DFT results

When few-layer MoS₂ (N = 6, stacking order AbA BcB AbA BcB AbA BcB) (sites lettered from the bottom, anions in capitals) is calculated with HSE06 on r2SCAN+rVV10 geometries (remark: not checked against measurements), the fraction of the VBM state localized on layer 6 from the bottom is 3 %, the E_C(K) − E_vac,top is -4.269 eV, the layer-projected weight of the conduction band minimum (CBM) on layer 1 from the bottom is 0.00 %, the layer-projected weight of the conduction band minimum (CBM) on layer 2 from the bottom is 0.00 %, the layer-projected weight of the conduction band minimum (CBM) on layer 3 from the bottom is 50 % and the layer-projected weight of the conduction band minimum (CBM) on layer 4 from the bottom is 0.00 %.